DFT results

A palladium substitutional on gold in Ca$_2$AuAg [Fm$\bar{3}$m] (1 out of 8) was studied in r²SCAN, where its lattice parameter a equals 7.266 Å, its ⟨d⟩ from the doped site to its 8 NNs equals 3.125 Å and its ΔV/V (per-atom volumes) equals -0.313 %.

A hafnium substitutional on aluminum in NiAs-type AlAs (1 out of 18) was studied in r²SCAN, where its lattice parameter a equals 3.762 Å, its c-axis lattice parameter equals 5.973 Å, its ⟨d⟩ from the doped site to its 6 NNs equals 2.694 Å and its ΔV/V (per-atom volumes) equals 1.217 %.

Within r²SCAN, a lithium substitutional on copper in SrCuF$_4$ [I4/mcm] (1 out of 4) is found to have a lattice parameter a of 5.657 Å, a c-axis lattice parameter of 10.55 Å, a ⟨d⟩ from the doped site to its 4 NNs of 1.988 Å and a ΔV/V (per-atom volumes) of -0.494 %.

Within r²SCAN, a lithium substitutional on nickel (site 2 of 7) in Ni$_{13}$Cu$_3$ [Amm2] (1 out of 26) is found to have a lattice parameter a of 6.974 Å, a unit-cell parameter b of 6.990 Å, a c-axis lattice parameter of 7.008 Å, a ⟨d⟩ from the doped site to its 12 NNs of 2.481 Å and a ΔV/V (per-atom volumes) of 0.072 %.

Within r²SCAN, an antimony substitutional on platinum in Pt$_2$AgSe$_4$ [I4$_1$/amd] (1 out of 8) is found to have a lattice parameter a of 7.714 Å, a c-axis lattice parameter of 10.79 Å, a ⟨d⟩ from the doped site to its 6 NNs of 2.825 Å and a ΔV/V (per-atom volumes) of 2.870 %.

Within GGA-PBEsol, a zinc substitutional on indium in InSn [Pmmn] (dopant: Zn, 6.25%) (remark: doubtful: the k-mesh, or the interpolation on it, may be too coarse) is found to have a lattice parameter a of 3.222 Å, a unit-cell parameter b of 4.933 Å and a c-axis lattice parameter of 6.478 Å.

Hf$_2$MnFe$_3$ [R$\bar{3}$m] was studied in GGA-PBEsol, where its lattice parameter a equals 4.854 Å, its c-axis lattice parameter equals 11.97 Å, its crystal density equals 11.82 g/cm^3, its mean nearest-neighbor separation equals 2.569 Å and its mean interatomic distance between iron and its 6 nearest neighbouring atoms equals 2.431 Å.

H substituting for O (site 4 of 5) in La2SiO5 [P21/c] (1 in 40) was studied in HSE, where its lattice parameter a equals 9.325 Å, its unit-cell parameter b equals 7.564 Å, its c-axis lattice parameter equals 7.008 Å, its average distance from the dopant site to its nearest neighbor equals 1.526 Å and its ΔV/V (per-atom volumes) equals -0.559 %.